aqueous conversion of [Sn(C2H4NO2)(OH)3(H2O)] (distorted octahedral, singlet, ligand bound by 1 amine N and 1 carboxyl O) to [Sn(C2H4NO2)(OH)3] (trigonal bipyramidal, singlet, ligand bound by 1 amine N and 1 carboxyl O), balanced by liquid water; ligand, in any protonation state: glycinate by PBE0-D3(BJ)/SMD//B3LYP-D4 with no outer waters (remark: not checked against measurements) -> ΔG⦵ at 25 °C 14.1 kJ/mol
clean m-HfO2(-111), etch step HF(g) → F (on 1 Hf) + H (on 1 O) (HF splitting its H-F bond, starting over Hf and O), simulation cell with a 1.31 nm² cross-section parallel to the surface by rev-vdW-DF2//r2SCAN+rVV10 (remark: not checked against measurements) -> adsorption energy before reaction (negative if bound) -0.26 eV, energy of reaction, separated reactants to product -1.96 eV
Al2O3/In-terminated InP(001), Al atom (bonded to 5 O at 1.80 to 1.91 Å; 5.5 Å into the amorphous Al2O3 from the interface) in a stack by HSE06 ΔSCF (remark: atoms' shifts narrowly missed their lab check; one small model of the interface; the frozen core made Al's shifts 12% off in test molecules) -> ΔE_B(Al 2p) referenced to the average line position inside the a-Al2O3 layer 0.00 eV
P-doped amorphous SiO2 (PSG) with eight Si atoms for every P atom (simulation cell Si32P4O74), reaction P=O + HF → P(F)-OH of one molecule with one P=O bond, at one 1.46 Å bond picked as typical, with the attacked P bonded to 4 O, and the double bond's O to 1 P by r2SCAN+rVV10 (remark: not checked against measurements; the glass is a bond-switching model) -> initial-state energy (molecule next to the bond) referenced to the free gas and the bare glass -0.64 eV
cleavage of the Si–O bond by aqueous HF2⁻ in the Si(OSiH3)2F-OSiH3 cluster model of SiO2, 3 additional explicit H₂O, etchant at 1 mol L⁻¹, alternative pathway (associative) rather than the lowest found by r2SCAN-D4/SMD//B3LYP-D4 (remark: this method missed its lab check) -> overall free-energy barrier ΔG‡ (25 °C, largest climb from the reactants or any earlier minimum) 41.9 kJ/mol
gas-phase reaction MoH2Cp2 + B(OH)(OSiH3)2 → MoH(OB(OSiH3)2)Cp2 + H2, second reactant: a molecular model of boron's hydroxyl; surface modeled: silica by transition-state theory with Eckart tunneling on PBE0-D3(BJ)//ωB97X-D3(BJ) (remark: not checked against measurements) -> log10 of the high-pressure-limit rate constant (cm³ molecule⁻¹ s⁻¹) at 100 °C -39.7, log10 of the high-pressure-limit rate constant (cm³ molecule⁻¹ s⁻¹) at 200 °C -34.5, log10 of the high-pressure-limit rate constant (cm³ molecule⁻¹ s⁻¹) at 300 °C -31.1, log10 of the high-pressure-limit rate constant (cm³ molecule⁻¹ s⁻¹) at 400 °C -28.6
Rh(EtCp)(CO)2/H2 thermal ALD process for Rh on Rh(111), doses: 10 Pa for 2 s then 100 Pa for 10 s, with 5 s purges by a mean-field microkinetic model on r2SCAN+rVV10//rev-vdW-DF2 (worse than guessing on published processes) (remark: this model missed its lab check; the model has no sink for the precursor's carbon, so any that stays limits growth; the slab's lower magnetic state isn't used; the window has gaps) -> minimum temperature of the ALD window, scanned from 50 to 400 °C 150 °C
BC adsorbed on the Mo(110) surface by rev-vdW-DF2 (remark: this method missed its lab check) -> E_form (ref. BH3(g), CH4(g), H2(g)) -0.54 eV
H_i in a-InGaZnO4 by HSE06 (relaxed in HSE06) (remark: a learned potential made the glass; not checked against measurements; the RPA puts such levels lower in energy) -> standard deviation σ over samples of the transition energy level ε(+1/-1), based on the energetically preferred site of each charge state, with q = -1 limited to hydride geometries 0.08 eV
non-crystalline SiO2 with 4.1 surface OH groups per square nanometer, reaction O-H* + HBpin → O-B(pin)* + H2 (HBpin = pinacolborane), cell footprint 1.45 nm² by HSE06-D3(BJ)//r2SCAN+rVV10 (remark: r2SCAN+rVV10 missed its lab check on barriers; one patch of a glass that a learned potential made; the slab has a lower form) -> activation energy from the adsorbed state 1.38 eV, E_TS relative to the separated reactants 0.31 eV
[Fe(H2PO2)(H2O)5]2+ cation in aqueous media, octahedral, sextet, ligand bound by 1 O; ligand, in any protonation state: hypophosphite by ωB97M-V/SMD//B3LYP-D4 with 12 explicit outer waters -> sum of IAO charges on the outer-shell water molecules 0.61 e
an N vacancy near the interface of Si3N4 on the polar faces of Al0.25Ga0.75N, 1.8 Å into the amorphous Si3N4 from interface 2, the N face, (000-1), of Al0.25Ga0.75N against Si3N4, at a site bonded to 3 Si by TASK (remark: one site in one model; the same calculation in HSE06 missed its lab check) -> effective correlation energy U_eff at charge state +2 0.89 eV
CoSi2 (Fm-3m), neutral Si vacancy by r2SCAN (remark: not checked against measurements) -> formation energy referenced to bulk Si 2.34 eV
Ru (P6_3/mmc, No. 194), under uniaxial compression along [0001], all other stress components relaxed by PBEsol -> true stress in compression at 0.8% strain 4.92 GPa, true stress in compression at 2% strain 12.8 GPa, true stress in compression at 4% strain 26.8 GPa, true stress in compression at 6% strain 40.8 GPa, true stress in compression at 8% strain 54.3 GPa, true stress in compression at 10% strain 65.8 GPa
hydroxyl-terminated wurtzite ZnO(0001) with bridging OH at a surface density of 5.6 nm⁻², surface O atom (bonded to H and 2 Zn; accepting an H bond from O; 0.3 Å above the adsorbate-free surface's top heavy atom) beside reacted acetylacetone (enol) (split into C5H7O2 (on Zn) and H (on O)), adsorption density 0.92 nm⁻² by r2SCAN ΔSCF on r2SCAN+rVV10 geometries (remark: the slab has an unscreened polarization field; the slab's own field lowers the top's lines by roughly 0.2 eV against the substrate's; other products may be lower) -> BE(O 1s) relative to E_vac of the surface prior to adsorption (single-line experimental calibration) 534.69 eV, O 1s CLS relative to the substrate component 1.41 eV, O 1s BE shift from the substrate line (initial-state part only) 0.31 eV
a 6-atom Ru cluster on bare RuAl(110), lowest form found, unreacted with the surface by r2SCAN+rVV10 (remark: this method missed its lab check; a larger cell may hold a lower, longer shape; the program warned about an electronic state; the slab's magnetism may be an artefact) -> energy gain per atom on clustering of isolated adatoms (positive if clustering is favourable) 0.48 eV, ΔE for detaching one adatom to infinite separation on the surface 0.58 eV, formation energy per atom relative to the bulk metal 1.10 eV, per-atom atomisation energy of the adsorbed cluster into gas-phase atoms, leaving the clean slab 5.57 eV, E_frag (4 + 2 atoms, fragments adsorbed) 0.67 eV, E_frag (3 + 3 atoms, fragments adsorbed) 1.57 eV
gaseous CH3C(CH2)OH, partial pressure 10 Pa in 100 Pa of N2 by unimolecular rate theory on ωB97M-V//PBE0-D3(BJ) (remark: this method missed its lab check on main-group rates; faster routes may be missing) -> upper bound on the total one-step unimolecular decomposition rate constant, as log10(k/s⁻¹), at 100 °C -31.8, upper bound on the total one-step unimolecular decomposition rate constant, as log10(k/s⁻¹), at 200 °C -21.7, upper bound on the total one-step unimolecular decomposition rate constant, as log10(k/s⁻¹), at 300 °C -15.0, upper bound on the total one-step unimolecular decomposition rate constant, as log10(k/s⁻¹), at 400 °C -10.2, T at which k_uni,max = 0.01 s⁻¹ (upper bound, all one-step unimolecular decomposition channels) 690 °C
gaseous InMe2(iPr), name: isopropyldimethylindium by ωB97M-V//ωB97X-D3(BJ) (remark: not checked against measurements) -> vertical ionisation energy (VIE) 8.28 eV, ionization energy (adiabatic) 7.25 eV, adiabatic electron affinity EA_ad 0.32 eV, negative-ion vertical detachment energy 1.03 eV
AlN(10-10) with one NH2 adsorbed at each top-layer Al site and one H at each top-layer N site, surface N atom (bonded to 3 Al, and to Al of the adsorbate; 1.7 Å below the adsorbate-free surface's top heavy atom) beside the adsorbed product of the step N-AlMe2* + NH3 → N-AlMe(NH2)* + CH4 (earlier: AlMe3 monomer binds at N-H and loses Me as CH4), adsorption density 1.08 nm⁻² by r2SCAN ΔSCF on r2SCAN+rVV10 geometries (remark: its lab check passed, but had no case like this; the product may have lower forms) -> BE(N 1s) relative to E_vac of the surface prior to adsorption (single-line experimental calibration) 400.94 eV, N 1s CLS relative to the substrate component 0.08 eV, N 1s BE shift from the substrate line (initial-state part only) -0.03 eV, final-state contribution to the N 1s core-level shift relative to the substrate peak 0.11 eV
bare TiN(100) slab, inhibitor layer of methanesulfonic acid (bound by MeSO3H → CH3SO3* + ½ H2), cell footprint 1.78 nm² by r2SCAN+rVV10 (remark: this method missed its lab check on layers' densities and losses) -> differential reaction energy per molecule between coverages of 0 and 0.6 nm⁻² -3.04 eV, differential reaction energy per molecule between coverages of 0.6 and 1.1 nm⁻² -3.08 eV, differential reaction energy per molecule between coverages of 1.1 and 1.7 nm⁻² -3.08 eV, differential reaction energy per molecule between coverages of 1.7 and 2.2 nm⁻² -3.00 eV, differential reaction energy per molecule between coverages of 2.2 and 3.4 nm⁻² -2.95 eV, differential reaction energy per molecule between coverages of 3.4 and 3.9 nm⁻² -2.94 eV
gas-phase reaction Mo(OH)5 → Mo(OH)4 + OH by a collision-limit estimate on PBE0-D3(BJ) (remark: not checked against measurements) -> common logarithm of an upper bound on the high-pressure-limit rate constant in s⁻¹ at 200 °C -19.2, common logarithm of an upper bound on the high-pressure-limit rate constant in s⁻¹ at 300 °C -12.5, common logarithm of an upper bound on the high-pressure-limit rate constant in s⁻¹ at 400 °C -7.9
Co(0001) covered with two pseudomorphic monolayers of Cu by RPBE (remark: the added element's arrangement is assumed) -> d-band centre of top-layer Cu with respect to E_F -2.49 eV
Hf0.5Zr0.5O2 in the polar orthorhombic Pca2_1 phase, +2% biaxially strained (001) film, disorder represented by a single Hf16Zr16O64 SQS, concerted polarization flip via Pbcm as the oxygens pass between cations from one side of their plane to the other by LDA (remark: the same calculation in r2SCAN+rVV10 missed its lab check; real films switch at far lower fields) -> intrinsic coercive field from the maximum slope of the switching path, forward 15.1 MV/cm, intrinsic E_c from the steepest slope of the path (backward) 15.2 MV/cm
Pt (Fm-3m), N migration by the interstitial mechanism, path: the lowest for long-range travel by RPBE (remark: the same calculation in PBEsol missed its lab check) -> lowest principal component of the activation elastic dipole tensor, transition state minus the orientation average of the ground state (positive if the crystal expands) -3.5 eV, intermediate principal value of the saddle-point elastic dipole tensor relative to the orientation-averaged ground state (positive = expansive) 4.9 eV, ΔP_max, largest principal elastic dipole of the transition state after subtracting the orientation-averaged ground-state dipole (positive for dilatation of the crystal) 7.4 eV